[HSE06 + one-dimensional multiphonon theory] β-Ga2O3 (C2/m), interstitial Ga, net spin 1 μB at charge +2 and 0 μB at charge +1 (remark: one charge is never the lowest (negative U); from an extrapolated curve; near or past the s-wave limit, so it only shows fast capture; such values missed their lab check badly, and real capture can be far faster): direct nonradiative multiphonon electron capture cross section at T = 300 K, initial charge state +2 = 4.3e-12 cm², direct nonradiative multiphonon electron capture cross section at T = 150 K, initial charge state +2 = 8.8e-12 cm², direct nonradiative multiphonon electron capture cross section at T = 450 K, initial charge state +2 = 2.8e-12 cm², Cn (300 K, direct multiphonon capture, defect charge q = +2 before capture) = 9.7e-05 cm³/s, Ea of the electron capture cross section around 300 K, defect initially in charge state +2 = -0.03 eV
[r2SCAN + one-dimensional multiphonon theory with HSE06 coupling] wurtzite GaN (P6_3mc, #186), Ga-site Cr, spin state with total moment 3 μB for defect charge 0 and 4 μB for defect charge -1 (remark: one charge would lose its carrier to a band; such values missed their lab check badly, and real capture can be far faster): direct nonradiative multiphonon electron capture cross section at T = 300 K, initial charge state 0 = 2e-23 cm²
[DD-r2SCAN + one-dimensional multiphonon theory with HSE06 coupling] monoclinic HfO2, O-site S, at the O site with 3 Hf neighbors (average distance 2.08 Å), spin moment 0 μB in the +6 charge state and 1 μB in the +5 charge state, with the +5 charge state in a metastable structure (remark: it has rearranged away from the named sites; the same atoms are lower as another defect; one charge is never the lowest (negative U); an unsure charge correction; the carrier changes its orbital on the way; from an extrapolated curve; other routes probably dominate; such values missed their lab check badly, and real capture can be far faster): direct nonradiative multiphonon electron capture cross section at T = 300 K, initial charge state +6 = 6.8e-20 cm²
[r2SCAN + one-dimensional multiphonon theory with HSE06 coupling] wurtzite AlN (P63mc), Ge on N's site, net spin 3 μB at charge +2 and 2 μB at charge +1 (remark: such values missed their lab check badly, and real capture can be far faster): σp(T = 300 K) for direct multiphonon capture of a hole at a defect of charge +1 = 2e-20 cm²
[DD-r2SCAN + one-dimensional multiphonon theory with HSE06 coupling] InGaZnO4 (P2/m), vacancy of O next to a vacancy of O, with its cations ordered, on the O site with 2 Ga + 2 Zn neighbours at a mean 1.99 Å and the O site with 2 Ga + 2 Zn neighbours at a mean 1.99 Å, net spin 1 μB at charge +1 and 0 μB at charge 0, in a metastable form at charge +1 (remark: one charge is never the lowest (negative U); other routes probably dominate; such values missed their lab check badly, and real capture can be far faster): direct nonradiative multiphonon electron capture cross section at T = 300 K, initial charge state +1 = 1.6e-16 cm²
[HSE06 + one-dimensional multiphonon theory] diamond cubic Si, single vacancy, spin state with total moment 1 μB for defect charge -1 and 0 μB for defect charge -2 (remark: the spin is unsure; one vibration describes it poorly; such values missed their lab check badly, and real capture can be far faster): direct nonradiative multiphonon electron capture cross section at T = 300 K, initial charge state -1 = 7.5e-18 cm², direct nonradiative multiphonon electron capture cross section at T = 150 K, initial charge state -1 = 2.5e-19 cm², direct nonradiative multiphonon electron capture cross section at T = 450 K, initial charge state -1 = 2.3e-17 cm², Cn (300 K, direct multiphonon capture, defect charge q = -1 before capture) = 1.6e-10 cm³/s, Ea of the electron capture cross section around 300 K, defect initially in charge state -1 = 0.09 eV
[HSE06 + one-dimensional multiphonon theory] 4H-SiC, Si-site vanadium, Si(k) site, total magnetization 0 μ_B (q = +1) and 1 μ_B (q = 0) (remark: such values missed their lab check badly, and real capture can be far faster): σp(T = 300 K) for direct multiphonon capture of a hole at a defect of charge 0 = 1e-18 cm², σp(T = 150 K) for direct multiphonon capture of a hole at a defect of charge 0 = 1.2e-18 cm², σp(T = 450 K) for direct multiphonon capture of a hole at a defect of charge 0 = 1.2e-18 cm², hole capture coefficient Cp at 300 K by direct multiphonon capture, initial charge state 0 = 9.3e-12 cm³/s, activation energy of the hole capture cross section near 300 K for charge state 0 = 0.00 eV
[r2SCAN + one-dimensional multiphonon theory with HSE06 coupling] sapphire (Al2O3), O-site Br, net magnetization 1 μB (q = +2), 0 μB (q = +1), metastable geometry for q = +2 (remark: one charge is never the lowest (negative U); one charge would lose its carrier to a band; such values missed their lab check badly, and real capture can be far faster): σp(T = 300 K) for direct multiphonon capture of a hole at a defect of charge +1 = 1.6e-24 cm²
[HISS + one-dimensional multiphonon theory with HSE06 coupling] B4 ZnO, N interstitial, spin state with total moment 0 μB for defect charge +3 and 1 μB for defect charge +2 (remark: the same atoms are lower as another defect; one charge is never the lowest (negative U); from an extrapolated curve; other routes probably dominate; such values missed their lab check badly, and real capture can be far faster): direct nonradiative multiphonon electron capture cross section at T = 300 K, initial charge state +3 = 1.3e-17 cm²
[DD-r2SCAN + one-dimensional multiphonon theory with HSE06 coupling] diamond-cubic Ge (Fd-3m, #227), substitutional Ta dopant, spin state with total moment 1 μB for defect charge 0 and 2 μB for defect charge -1 (remark: from an extrapolated curve; other routes probably dominate; such values missed their lab check badly, and real capture can be far faster): σp(T = 300 K) for direct multiphonon capture of a hole at a defect of charge -1 = 2.7e-23 cm²
[HSE06 + one-dimensional multiphonon theory] beta-Si3N4, Si-site Ir, net magnetization 1 μB (q = -2), 0 μB (q = -3), metastable geometry for q = -2 (remark: the spin is unsure; one vibration describes it poorly; the repulsion is overstated; depends on where the coupling is taken; such values missed their lab check badly, and real capture can be far faster): direct nonradiative multiphonon electron capture cross section at T = 300 K, initial charge state -2 = 3.5e-20 cm², direct nonradiative multiphonon electron capture cross section at T = 150 K, initial charge state -2 = 9.6e-22 cm², direct nonradiative multiphonon electron capture cross section at T = 450 K, initial charge state -2 = 2.1e-19 cm², Cn (300 K, direct multiphonon capture, defect charge q = -2 before capture) = 4.9e-13 cm³/s, Ea of the electron capture cross section around 300 K, defect initially in charge state -2 = 0.12 eV
[DD-r2SCAN + one-dimensional multiphonon theory with HSE06 coupling] monoclinic ZrO2 (P21/c), interstitial H, net spin 1 μB at charge 0 and 0 μB at charge -1, in a metastable form at charge 0 (remark: one charge is never the lowest (negative U); the host also self-traps holes; other routes probably dominate; near or past the s-wave limit, so it only shows fast capture; depends on where the coupling is taken; such values missed their lab check badly, and real capture can be far faster): σp(T = 300 K) for direct multiphonon capture of a hole at a defect of charge -1 = 2e-17 cm²
[HISS + one-dimensional multiphonon theory with HSE06 coupling] hexagonal La2O3 (P-3m1, #164), La-site Zn, spin state with total moment 2 μB for defect charge +1 and 1 μB for defect charge 0 (remark: the same atoms are lower as another defect; the host also self-traps holes; from an extrapolated curve; such values missed their lab check badly, and real capture can be far faster): σp(T = 300 K) for direct multiphonon capture of a hole at a defect of charge 0 = 3.5e-15 cm²